DFT results

MgMoSb<sub>2</sub> in Cmcm; a learned potential, on a structure that the potential relaxed and DFT didn't; volume by a learned potential, on a structure that it relaxed and DFT didn't 20.70 Å³ per atom; formation energy by a learned potential, on a structure that it relaxed and DFT didn't -0.100 eV per atom; energy above rivals by a learned potential, on a structure that it relaxed and DFT didn't 143 meV per atom
Ca<sub>2</sub>GaTaO<sub>6</sub> in P2<sub>1</sub>/c; PBE; formation energy -2.8 eV per atom
Cs2NiO2 in I4/mmm; HSE06; calculated least direct gap 4.23 eV
LiVSi<sub>2</sub>O<sub>6</sub> in C2/c; PBE; calculated least direct gap 0.36 eV
BaV(PO<sub>4</sub>)<sub>2</sub> in C2/m; r²SCAN+U; volume 14 Å³ per atom
AgAlSiS<sub>4</sub> in Pc; HSE06; calculated least direct gap 4.18 eV
Li2MgGeO4 in C2221; r²SCAN; volume 11 Å³ per atom
Ru<sub>2</sub>As in Pnma; r²SCAN; formation energy -0.1 eV per atom
Li<sub>2</sub>SrGeO<sub>4</sub> in I-42m; HSE06; formation energy -2.3 eV per atom
elpasolite Cs<sub>2</sub>NaLaBr<sub>6</sub> in Fm-3m; DD-r²SCANH with spin-orbit coupling; calculated band gap 7.1 eV
Mn3GaAs in P4/nmm; r²SCAN; net magnetic moment 0.0 μB per atom
KF in F-43m; r²SCANh; calculated least direct gap 6.92 eV; density 1.90 g/cm³; energy above competing phases 132 meV/atom [measured: KF (cubic, Fm-3m): density 2.48 g/cm³ (298 K); KF (rock-salt, Fm-3m): band gap 11.0 eV (approximate)]
π-DyBO<sub>3</sub>; HSE06 (remark: 4f levels left out); calculated band gap 7.3 eV
Ca2Pt2Zn in Immm; r²SCAN; formation energy -1.0 eV per atom
Li<sub>3</sub>CuRh<sub>4</sub>O<sub>8</sub> in R-3m; r²SCAN; formation energy -1.2 eV per atom
LiSbSe<sub>2</sub> in R-3m; r²SCAN+rVV10; density 5.22 g/cm³; energy above competing phases 12 meV/atom; cohesive energy 3.16 eV/atom
Bi2O2(SeO3) in Aem2; r²SCAN; density 7.88 g/cm³; energy above competing phases 33 meV/atom; cohesive energy 3.81 eV/atom
BaCdZnBi<sub>2</sub> in Pnma, nonmagnetic calculation; r²SCAN; density 7.65 g/cm³; cohesive energy 2.34 eV/atom; states at Fermi level 0.026 per eV per atom
YMgSi in P-62m; r²SCAN; volume 22 Å³ per atom
FeIr in I4<sub>1</sub>/amd; r²SCAN; density 15.57 g/cm³; energy above competing phases 104 meV/atom; cohesive energy 5.99 eV/atom; states at Fermi level 0.69 per eV per atom
CaMn<sub>3</sub>O<sub>6</sub> in R3; r²SCAN; density 4.69 g/cm³; energy above competing phases 50 meV/atom; cohesive energy 5.20 eV/atom
Ti2CrSi6 in C222; r²SCAN; volume 13 Å³ per atom
CsF$_5$PdZn in Imma; r²SCAN+rVV10; calculated least direct gap 1.10 eV
LaN$_2$Pr in P3m1, compare: mixture; LDA against the same mixture; energy in LDA above the mixture of its competing phases 71 meV per atom